First-principles data

When half-Heusler TiIrSb (F-43m) is calculated with r2SCAN+rVV10, the E_form is -0.92 eV/atom.
When TlGeSbTe3 (P3m1) is calculated with r2SCAN+rVV10, the E_form is -0.17 eV/atom.
When Li3NiMnO5 (C2) is calculated with r2SCAN+U, the E_form is -1.89 eV/atom.
We ran r2SCAN meta-GGA on tetragonal KCu2S2 (I4/mmm, No. 139) and found that its E_form is -0.70 eV/atom.
We ran DFT (PBEsol) on tetragonal PbMo2O6 (P4/mmm, No. 123) and found that its E_form is -1.87 eV/atom.
When orthorhombic RbCaBr3 (Pnma, No. 62) is calculated with r2SCAN+rVV10, the E_form is -2.21 eV/atom.
We ran r2SCAN meta-GGA on triclinic Li4TeO5 (P-1, No. 2) and found that its E_form is -1.91 eV/atom.
We ran r2SCAN+rVV10 on tetragonal Cs2SrH2F2 (I4/mmm, No. 139) and found that its E_form is -1.94 eV/atom.
We ran HSE06+D3 on rhombohedral Hg2P2Se6 (R-3, No. 148) and found that its E_form is -0.19 eV/atom.
When orthorhombic HfO2 (Pbcn, No. 60) is calculated with r2SCAN meta-GGA, the E_form is -3.77 eV/atom. In experiments on HfO2 (monoclinic, P21/c), the formation enthalpy is -1144.7 kJ/mol (298 K).
When monoclinic Na2MgSnTe4 (Pc, No. 7) is calculated with r2SCAN+rVV10, the E_form is -0.75 eV/atom.
When rhombohedral HoZrN2 (R-3m, No. 166) is calculated with r2SCAN meta-GGA, the E_form is -2.01 eV/atom.